Calculated properties

formula & space group & case & measured & theory & remark & result \\
\hline
WNbTe4 & P-6m2 & at 4 GPa & - & rev-vdW-DF2 & - & N(E) within ~0.2 eV of E_F 0.587 states/eV per atom \\
ordered Mg0.5Cd0.5 & P3m1 & (0001) in-plane biaxial strain of +1.5% & - & WC & doubtful: the k-mesh, or the interpolation on it, may be too coarse & N(E) within ~0.2 eV of E_F 0.414 states/eV per atom \\
Ni3Zn3Ge2 & Pmm2 & +1.12% [001]/[010] shear strain & - & r²SCAN+rVV10 & - & N(E) within ~0.2 eV of E_F 0.369 states/eV per atom; strain energy per atom 0.244 meV per atom; shearing stress (τ) 0.558 GPa \\
MnP-type PtGe & Pnma & +1.6% biaxial strain in (001), no Poisson relaxation & - & LDA & - & N(E) within ~0.2 eV of E_F 0.263 states/eV per atom \\
MoZrN2 & P63/mmc & - & - & LAK & - & N(E) within ~0.2 eV of E_F 0.226 states/eV per atom \\
Fe7Co & Im-3m & - & - & WC & - & N(E) within ~0.2 eV of E_F 0.891 states/eV per atom; spin polarization P close to the Fermi level 31.75 %; max. atomic spin moment m_s 2.267 μ_B \\
ReSSe & P-6m2 & - & - & LDA & - & N(E) within ~0.2 eV of E_F 0.840 states/eV per atom \\
SnSb & P6/mmm & - & - & WC & - & N(E) within ~0.2 eV of E_F 0.525 states/eV per atom; average band velocity magnitude at E_F 13.35 10⁵ m/s \\
Si5CGe4 & R3m & (0001) in-plane biaxial strain of +2% & - & PBE & - & N(E) within ~0.2 eV of E_F 0.067 states/eV per atom; strain energy per atom 8.845 meV per atom; average in-plane stress (tensile positive) 3.498 GPa \\
MoP & P-6m2 & - & - & AM05 & - & N(E) within ~0.2 eV of E_F 0.406 states/eV per atom; average band velocity magnitude at E_F 6.039 10⁵ m/s \\
face-centered cubic Ru & - & - & Ru (P63/mmc): shear modulus 176 GPa, Young's modulus 411.88 GPa & r²SCAN & - & N(E) within ~0.2 eV of E_F 1.042 states/eV per atom; average band velocity magnitude at E_F 7.072 10⁵ m/s; modulus of rigidity (Hill average) 198.3 GPa; Hill Young's modulus E_H 496.7 GPa; elastic constant C11 507.4 GPa; elastic constant C12 247.8 GPa \\
Cr2CN & P-6m2 & - & - & RPBE & - & N(E) within ~0.2 eV of E_F 0.481 states/eV per atom \\
MoSnTe4 & P-6m2 & constrained to the MoVTe4 lattice & - & LDA & - & N(E) within ~0.2 eV of E_F 0.427 states/eV per atom \\
NbO2 & P42/mnm & constrained to the IrO2 lattice & - & PBEsol & - & N(E) within ~0.2 eV of E_F 0.735 states/eV per atom \\
ordered ReS0.5Se1.5 & P3m1 & - & - & PBEsol & - & N(E) within ~0.2 eV of E_F 0.710 states/eV per atom \\
Ge2Ga2S5 & P-3m1 & - & - & MS2 & - & N(E) within ~0.2 eV of E_F 0.075 states/eV per atom \\
RhPt2Ni & P3m1 & - & - & PBEsol & - & N(E) within ~0.2 eV of E_F 1.772 states/eV per atom; average band velocity magnitude at E_F 2.762 10⁵ m/s; spin polarization P close to the Fermi level -27.39 %; max. atomic spin moment m_s 0.883 μ_B \\
NbS2 & - & isolated sheet & - & RPBE & - & N(E) within ~0.2 eV of E_F 0.917 states/eV per atom \\
ZrVWC2 & R3m & - & - & RPBE & - & N(E) within ~0.2 eV of E_F 0.329 states/eV per atom \\
Ag2Cd & I4/mmm & +1.5% biaxial strain in (001), no Poisson relaxation & - & WC & - & N(E) within ~0.2 eV of E_F 0.292 states/eV per atom \\
RuCuAg & I4mm & - & - & PBEsol & - & N(E) within ~0.2 eV of E_F 0.886 states/eV per atom; average band velocity magnitude at E_F 3.962 10⁵ m/s \\
MnAl & Pm-3m & constrained to the MnFe lattice & - & LDA & - & N(E) within ~0.2 eV of E_F 1.062 states/eV per atom; average band velocity magnitude at E_F 3.091 10⁵ m/s; spin polarization P close to the Fermi level -74.11 %; elastic constant C11 314.1 GPa; elastic constant C12 326.7 GPa; elastic constant C44 193.8 GPa \\
Fe2AsI & - & isolated sheet, uniaxially strained in-plane by -0.5%, normal to a shortest lattice vector & - & rVV10 & - & N(E) within ~0.2 eV of E_F 0.673 states/eV per atom; spin polarization P close to the Fermi level 4.87 %; max. atomic spin moment m_s 2.423 μ_B \\
B2 TiCo & Pm-3m & - & - & LAK & - & N(E) within ~0.2 eV of E_F 0.541 states/eV per atom; average band velocity magnitude at E_F 4.319 10⁵ m/s; spin polarization P close to the Fermi level 70.92 %; max. atomic spin moment m_s 1.524 μ_B \\